Computed values

* orthorhombic ZnInAlO4 in Imma, -1.5% [010] uniaxial strain: r2SCAN effective mass of electrons 0.28 m0